Simulation summary

According to rMS-RPBEl, BeO2 (space group Pa-3) (+2% equibiaxial strain in (001), other strain components zero) has an energy relative to the unstrained structure of 6.261 meV per atom and a mean in-plane stress (negative in compression) of 7.915 GPa. At the MACE-MPA-0+D3(BJ) (machine-learned potential) level, NaGaSTe (space group Cc) (remark: doubtful: it relaxed to a cell whose proportions differ from the given one's by over 8%) shows a lowest Γ-point phonon frequency excluding acoustic modes (imaginary reported as negative) of 51.15 1/cm. At the HSE06 hybrid DFT level, Cs3SeO4F (space group P-43m) shows a lowest Γ-point phonon frequency excluding acoustic modes (imaginary reported as negative) of 28.16 1/cm. According to PET-MAD-S 1.6 (machine-learned potential), La2SeSF2 (space group Imm2) has an E_mix (ref. LaSF and LaSeF, both P-6m2) of 7.044 meV per atom. At the MACE-MPA-0 (machine-learned potential) level, TaCrC (space group P3m1) shows a lowest Γ-point phonon frequency excluding acoustic modes (imaginary reported as negative) of 152.6 1/cm. At the HSE06 hybrid DFT level, Ti2CuGe (space group P4/mmm) (+1% equibiaxial strain in (001), other strain components zero) shows a computed band gap of 0.00 eV. At the PET-MAD-S 1.6 (machine-learned potential) level, ordered AuSeI0.25Br0.75 (space group P1) (remark: without LO-TO splitting) shows a highest Γ-point phonon frequency of 240 1/cm. According to DD-PBE0, CsKLi2ZrSe4 (space group P2) (uniaxial strain ε = -2% along [100]) has a computed band gap of 4.11 eV. At the GFN1-xTB (tight binding) level, ZrW2S5Se (space group Cm) (under 3 GPa pressure) (remark: doubtful: it relaxed to a cell whose proportions differ from the given one's by over 8%) shows a mean atomic volume of 17.8 Å^3/atom. According to MACE-MPA-0 (machine-learned potential), Cs3TeO4H (space group P-43m) has a G_VRH of 8.56 GPa, an isotropic Young's modulus in the Voigt–Reuss–Hill (VRH) scheme of 22.13 GPa, a single-crystal elastic constant C11 of 29.27 GPa, a single-crystal elastic constant C12 of 12.07 GPa, a single-crystal elastic constant C44 of 8.53 GPa and a Poisson's ratio (Voigt–Reuss–Hill average) of 0.293. At the MS-B86bl level, Hf2NbSe6 (space group R-3) shows a D(E) averaged from about 0.2 eV below to about 0.2 eV above E_F of 0.457 states/eV per atom. According to GGA-PBEsol, Cu2ZnBr4 (space group P-42m) has a mean atomic volume of 24.3 Å^3/atom. According to SevenNet-l3i5 (machine-learned potential), ScZrRh2 (space group Fm-3m) has a heat of formation of -0.92 eV/atom. According to GW (G₀W₀@HSE06), Mg3Al2O6 (space group R3m) has a computed lowest direct bandgap of 6.562 eV. According to optB88-vdW, Si11C (space group P3m1) has a D(E) averaged from about 0.4 eV below to about 0.4 eV above E_F of 0.070 states/eV per atom. According to HSE06 hybrid DFT, Hf2SbS (space group R3m) has a D(E) averaged from about 0.2 eV below to about 0.2 eV above E_F of 0.508 states/eV per atom and a mean magnitude of the group velocity on the Fermi surface of 5.644 10⁵ m/s. At the rev-vdW-DF2 level, HfZr2 (space group P6/mmm) (-0.5% biaxial strain in the (0001) plane) shows a mean atomic volume of 22.2 Å^3/atom. According to PET-OMat-S (machine-learned potential), Nb6Mo2WPt3 (space group Immm) has a mean atomic volume of 17.0 Å^3/atom. At the MACE-MPA-0 (machine-learned potential) level, ordered Cd0.25Zn0.75Te0.25Se0.75 (space group Pm) shows a polycrystalline transverse sound velocity of 1.981 km s⁻¹ and an elastic-constant Debye temperature T_D of 220.9 K. According to HISS, GeCu2O4 (space group Fddd) (+2% biaxial strain in the (110) plane) (remark: without LO-TO splitting) has a highest Γ-point phonon frequency of 845 1/cm. In experiments on Cu2O (Pn-3m), the formation enthalpy is -169 kJ/mol (298 K). At the GGA-PBEsol level, cuprite (Cu2O) shows a heat of formation of -0.38 eV/atom. At the DFT-LDA level, Ta2VN3 (space group P63/mmc) shows a mean atomic volume of 9.7 Å^3/atom. At the HSE06 hybrid DFT level, Cd3SeC3 (space group P-6m2) shows a mean atomic volume of 16.6 Å^3/atom. At the HSE06 hybrid DFT level, ordered AlP0.25As0.5Sb0.25 (space group P-4m2) shows a computed lowest direct bandgap of 1.665 eV.